hybrid DFT (HSE06) run on InSbSe, Te substituting for Sb (TeSb) (site 2 of 2) in a sheet, 1 in 12 finished: computed largest energy gap near the Fermi level = 1.844 eV, computed electronic gap between occupied and empty levels = 0.000 eV
DFT (r2SCAN) run on Cs2MoF5 (P4/mmm), neutral interstitial Cs (Cs_i), 32-atom cell, from the pure elements finished: ΔEf = 0.68 eV
DFT (r2SCAN) run on Ba4In2O (I41/amd) finished: lattice parameter along the a axis = 5.513 angstrom, c-axis length = 30.81 angstrom
r2SCAN+rVV10 run on Cu2ZnAl2 (Pmmn), (100) surface, 6.1 Å film finished: specific surface energy = 1.56 J/m2
hybrid DFT (HSE06) run on Cs3Rb2AuBiSb (R3m) finished: theoretical density = 5.054 g/cc, average nearest-neighbor distance = 3.411 angstrom, lattice parameter along the a axis = 6.430 angstrom, c-axis length = 30.21 angstrom, average Bi nearest-neighbor distance = 2.767 angstrom, average Sb nearest-neighbor distance = 2.661 angstrom
DFT (PBEsol) run on Pd5Ag2 (C2/c) finished: mean density of states in a window of roughly ±0.4 eV centred on EF = 1.324 states/eV per atom, Voigt–Reuss–Hill shear modulus = 46.91 GPa, E_VRH = 129.2 GPa, isotropic Poisson ratio (VRH) = 0.377, longitudinal sound speed in the polycrystalline material = 4.497 km/s, transverse sound velocity vt of the polycrystalline aggregate = 2.002 km/s
WC run on InAl5N6 (P3m1), C substituting for N (site 2 of 6), 16.7% C finished: computed electronic gap between occupied and empty levels = 0.000 eV
DFT (PBEsol) run on Cu2HgSiSe2Te2 (Fmm2) finished: average volume per atom = 24.7 Å^3/atom
DFT (LDA) run on Sr4NiO6 (R-3c), Se substituting for O (SeO), 8.33% Se (remark: doubtful: the moment doesn't fit the electron count, so bands are partly filled on this k-mesh) finished: computed largest energy gap near the Fermi level = 0.284 eV, computed electronic gap between occupied and empty levels = 0.000 eV
vdW-DF3-opt2 run on Sr2Pt2In (C2/c) finished: mean density of states in a window of roughly ±0.2 eV centred on EF = 0.388 states/eV per atom
r2SCAN+rVV10 run on TaMo3Se6Te2 (P3m1) finished: mean density of states in a window of roughly ±0.4 eV centred on EF = 0.202 states/eV per atom, spin polarization P close to the Fermi level = -4.33 %, largest atomic spin magnetic moment = 0.378 μB
HISS run on CaMnFeSi2 (I-4m2) finished: mean density of states in a window of roughly ±0.4 eV centred on EF = 0.376 states/eV per atom, spin polarization P close to the Fermi level = -5.50 %, largest atomic spin magnetic moment = 3.761 μB
DFT (PBEsol) run on Ge3C (R-3m), (11-20) surface, 3.6 Å film finished: electron affinity χ = 4.41 eV
WC run on Rh3Sn4, thin (100)-oriented layer, about 12 Å thick, with Co for the outermost Rh finished: WF = 3.83 eV
hybrid DFT (HSE06) run on K2CdGeO4(100) (I-4), 8.8 Å film finished: electron affinity χ = 2.91 eV
HISS run on Mn5Ir (P-62m) finished: computed band gap = 0.00 eV
DFT (PBEsol) run on CaPtAl2, (11-20) film, about 9 Å thick (on the ordered crystal's own axes), with Ga for the outermost Al finished: average nearest-neighbor distance = 2.599 angstrom, distance between the outermost atomic planes = 6.767 angstrom, nearest-neighbour distance from a substitution site to the rest of the slab = 2.504 angstrom
DFT (r2SCAN) run on MgLaCu2 (P63/mmc) finished: mean density of states in a window of roughly ±0.2 eV centred on EF = 0.713 states/eV per atom
hybrid DFT (HSE06) run on Ba2ThCu2Se5 (C2/m) finished: computed largest energy gap near the Fermi level = 1.456 eV, computed electronic gap between occupied and empty levels = 1.456 eV
DFT (PBEsol) run on Sc2TeSe (R3m), S substituting for Te, 1 in 7 finished: mean density of states in a window of roughly ±0.4 eV centred on EF = 0.459 states/eV per atom
r2SCAN+SOC run on pyrite-type palladium diselenide, W substituting for Pd (WPd), 1 in 8 (remark: doubtful: it includes the strain energy of another functional's geometry) finished: substitution energy = 0.44 eV
PBE0 run on Na2MgAlF7 weberite finished: computed largest energy gap near the Fermi level = 9.938 eV, computed electronic gap between occupied and empty levels = 9.938 eV
DFT (PBEsol) run on MoRu5Co (P3m1) finished: stiffness matrix element C13 = 181.9 GPa, stiffness matrix element C33 = 595.6 GPa, stiffness matrix element C44 = 159.5 GPa, largest atomic spin magnetic moment = 1.202 μB, isotropic Poisson ratio (VRH) = 0.271
r2SCAN+rVV10 run on Pt3TeSSe4 (P3), neutral Pt-on-Se antisite (site 2 of 2), 27-atom cell, from the pure elements finished: ΔEf = 0.87 eV